DFT (PBEsol) predicts that a neutral Ag vacancy defect (Vac_{Ag}) in AgCuBr2 [P-4m2] (32-atom cell, μ_i = μ_i(pure element)) has a ΔE_f of -0.37 eV.
r2SCAN meta-GGA predicts that Pd substituting for Ni in NiAl [R-3m] (under +1.6% of biaxial strain in the (0001) plane ({111} on the underlying cubic axes), 1 in 16) has a substitution energy E_sub of -0.67 eV.
CHGNet 0.3.0 (machine-learned potential) predicts that a (010)-oriented Ta2O5 surface [Cmmm] (6.5 Å slab) has a surface energy of 0.50 J/m^2.
PBE+D3(BJ) predicts that a 2D sheet of HfSSe [P-3m1] (1 layer thick) has a cleaving energy of 0.41 J/m^2.
DFT-LDA gives neutral H in an interstitial position (H_{i}) in Ru3TiO8 [R-3] (24-atom supercell) a density of states N(E) averaged over approximately E_F ± 0.4 eV of 0.612 states/eV per atom.
DFT (PBE) gives a sheet of ZrSeS an EA of 5.12 eV.
DFT-LDA gives a neutral Te vacancy defect (Vac_{Te}) (site 2 of 2) in ordered MoS0.75Se0.75Te0.5 [Pm] (24-atom cell, μ_i = μ_i(pure element)) (remark: doubtful: it includes the strain energy of another functional's geometry) a ΔE_f of 2.53 eV.
DFT (PBEsol) predicts that an In atom occupying a Mg lattice site (In_{Mg}) (site 2 of 2) in ordered Cd0.25Mg0.5Zn0.25Te [Cm] (25% In substitution) has a theoretical max. energy gap near E_F of 0.548 eV and a theoretical HOMO-LUMO energy gap ΔE_HL of 0.000 eV.
vdW-DF-C09 predicts that HfN [P63/mmc] has a density of states N(E) averaged over approximately E_F ± 0.2 eV of 0.252 states/eV per atom.
HSE06@PBE gives a (11-20)-oriented Al2GaPAs2 surface [P3m1] (7.9 Å slab) an EA of 3.97 eV.
DFT (PBE) predicts that a (11-20) thin film of Al4C2Si (thickness ≈ 7 Å, indices referred to the ordered cell, Sn substituted for the outermost Si) has an E_vac − E_VBM of 4.13 eV.
DFT (PBEsol) predicts that a neutral N vacancy defect (Vac_{N}) (site 1 of 2) in hexagonal Ta2N [P-31m] (27-atom supercell) has a density of states N(E) averaged over approximately E_F ± 0.4 eV of 0.466 states/eV per atom.
DFT (PBEsol) gives NbTiSi2 [Cmmm] an a of 3.538 Å, a lattice constant b of 4.487 Å, a length of lattice vector c of 7.516 Å, a crystal density of 5.482 g/cc, an average nearest-neighbor distance of 2.563 Å and a minimum atomic pair distance r_min of 2.546 Å.
r2SCAN meta-GGA predicts that HfGeSi2O8 [I-4m2] (remark: doubtful: the cell and its end members may not have kept one structure) has an alloy formation enthalpy from the I41/amd parent compounds HfSiO4 and GeSiO4 of 69.61 meV/atom.
r²SCAN+D3(BJ)-ATM gives a (010)-oriented In2Cu3ScO6 surface [C2/m] (4.9 Å slab) an E_vac − E_VBM of 4.54 eV.
DFT-LDA gives TeSe [C2] a B_0 of 39 GPa.
DFT (PBE) gives a (100)-oriented tetragonal YOCl surface (7.8 Å slab) an EA of 1.77 eV.
r2SCAN meta-GGA gives a (110)-oriented RuTiTe surface [F-43m] (4.3 Å slab) an EA of 3.81 eV.
PBE0@PBE predicts that a N atom occupying an O lattice site (N_{O}) (site 4 of 4) in ordered Ge0.25Si0.75O2 [P2/m] (6.25% N substitution) (remark: doubtful) has a theoretical max. energy gap near E_F of 3.283 eV.
DFT (PBEsol) predicts that a (11-20) thin film of ordered Cd0.5Zn0.5S (thickness ≈ 8 Å, indices referred to the ordered cell, Te substituted for the outermost S) has an EA of 3.66 eV.
DFT (PBEsol) gives ordered BaHf0.5Zr0.5O3 [P4/mmm] a mean atomic volume of 14.5 Å3/atom.
DFT (PBE) predicts that ordered ZnSn0.5Ge0.5O3 [R3] has an effective mass of electrons of 0.19 mₑ.
MACE-MPA-0 (machine-learned potential) predicts that ordered In0.5Ga0.25Al0.25Sb0.75As0.25 [Amm2] has an enthalpy of formation of -0.17 eV per atom.
DFT (PBE) gives a neutral O vacancy defect (Vac_{O}) (next to 4 Al) in Al3YO6 [C2/m] (30-atom supercell) an average outward movement of the atoms coordinating the defect site of -0.007 Å and a maximum host-atom displacement of 0.400 Å.